DFT results

Interstitial N at the 90° Shockley partial in Si (space group Fd-3m) (Burgers vector 1/6⟨112⟩, line along ⟨110⟩, glide plane (111), core structure: glide set, with the double-period reconstruction, one defect per 15.4 Å of line) was studied in HSE06 on r2SCAN geometries (remark: the same calculation in r2SCAN missed its lab check), where its segregation energy to the dislocation for charge state 0, sign chosen so that positive means attraction equals 1.73 eV, its segregation energy to the dislocation for charge state +1, sign chosen so that positive means attraction equals 1.70 eV and its segregation energy to the dislocation for charge state -1, sign chosen so that positive means attraction equals 1.56 eV.
1/2⟨111⟩ edge dislocation with an C interstitial in Mo (space group Im-3m) (b = 1/2⟨111⟩, line direction ⟨112⟩, slip plane (110), defect spacing of 7.7 Å along the line) was studied in r2SCAN on PBEsol geometries (remark: this method missed its lab check in other metals), where its binding energy to the dislocation (positive = attractive) equals 1.69 eV.
B_Ge at the 90° Shockley partial in Ge (space group Fd-3m) (Burgers vector 1/6⟨112⟩, line along ⟨110⟩, glide plane (111), core structure: glide set, with the double-period reconstruction, one defect per 16.1 Å of line) was studied in r2SCAN (remark: this method missed its lab check in Si), where its segregation energy to the dislocation for charge state -1, sign chosen so that positive means attraction equals 0.36 eV.
Within HSE06 on r2SCAN geometries, Si on As's site at the As core of the 30° Shockley partial in GaAs (space group F-43m) (Burgers vector 1/6⟨112⟩, line along ⟨110⟩, glide plane (111), core structure: glide set, with its core atoms paired along the line, one defect per 16.0 Å of line) (remark: the same calculation in r2SCAN missed its lab check in Si; includes the potential of a charged line, which depends on the cell) is found to have a dislocation binding energy for a Fermi level 0.12 eV above the valence band maximum, positive if attractive of 0.64 eV and a dislocation binding energy for a Fermi level 0.93 eV above the valence band maximum, positive if attractive of 0.64 eV.
Within r2SCAN, P replacing N at an edge-type threading dislocation with an a-type Burgers vector in GaN (space group P63mc) (Burgers vector 1/3⟨11-20⟩, line along [0001], glide plane (1-100), core structure: 5/7 ring, one defect per 10.4 Å of line) (remark: this method missed its lab check in Si) is found to have a dislocation binding energy for a Fermi level 1.14 eV above the valence band maximum, positive if attractive of 2.91 eV and a dislocation binding energy for a Fermi level 1.99 eV above the valence band maximum, positive if attractive of 2.86 eV.
Within r2SCAN on PBEsol geometries, substitutional Ar on the Al site at the 1/2⟨110⟩ edge dislocation in Al (space group Fm-3m) (b = 1/2⟨110⟩, line direction ⟨112⟩, slip plane (111), defect spacing of 9.8 Å along the line) (remark: this method missed its lab check) is found to have a binding energy to the dislocation (positive = attractive) of 1.56 eV.
Ni on Ru's site at the basal ⟨a⟩ edge dislocation in Ru (space group P63/mmc) (Burgers vector 1/3⟨11-20⟩, line along ⟨1-100⟩, glide plane (0001), one defect per 9.3 Å of line) was studied in RPBE on PBEsol geometries (remark: the same calculation in r2SCAN missed its lab check in other metals), where its binding energy to the dislocation (positive = attractive) equals 0.78 eV.
Substitutional Sc on the Rh site at the 1/2⟨110⟩ edge dislocation in Rh (space group Fm-3m) (b = 1/2⟨110⟩, line direction ⟨112⟩, slip plane (111), defect spacing of 9.3 Å along the line) was studied in PBEsol (remark: the same calculation in r2SCAN missed its lab check in other metals), where its binding energy to the dislocation (positive = attractive) equals 0.67 eV.
Within RPBE on PBEsol geometries, He interstitial at the (1/2)⟨110⟩ dislocation of 60° character in Ir (space group Fm-3m) (b = 1/2⟨110⟩, line direction ⟨110⟩, slip plane (111), defect spacing of 8.1 Å along the line) (remark: the same calculation in r2SCAN missed its lab check in other metals) is found to have a binding energy to the dislocation (positive = attractive) of 2.88 eV.
W-site Ga impurity at the screw dislocation (b = 1/2⟨111⟩) in W (space group Im-3m) (b = 1/2⟨111⟩, ξ ∥ ⟨111⟩, defect repeated periodically every 8.2 Å along the line) was studied in r2SCAN on PBEsol geometries (remark: this method missed its lab check), where its binding energy to the dislocation (positive = attractive) equals 0.78 eV.
B on C's site at the threading edge (a-type) dislocation in SiC (space group P63mc) (4H polytype, Burgers vector 1/3⟨11-20⟩, line along [0001], glide plane (1-100), lowest core structure found, one defect per 10.1 Å of line) was studied in HSE06 on r2SCAN geometries (remark: the same calculation in r2SCAN missed its lab check in Si; may not be converged with the cell's size; a better reconstructed core would probably bind less), where its segregation energy from the bulk (charge state -1) to the dislocation core (charge state 0), Fermi level at mid-gap, sign chosen so that positive means attraction equals 3.42 eV, its segregation energy to the dislocation for charge state 0, sign chosen so that positive means attraction equals 4.41 eV and its segregation energy to the dislocation for charge state -1, sign chosen so that positive means attraction equals 2.83 eV.
Substitutional Re on the Cu site at the 1/2⟨110⟩ 60° dislocation in Cu (space group Fm-3m) (b = 1/2⟨110⟩, line direction ⟨110⟩, slip plane (111), defect spacing of 7.6 Å along the line) was studied in PBEsol (remark: the same calculation in r2SCAN missed its lab check), where its binding energy to the dislocation (positive = attractive) equals 0.09 eV.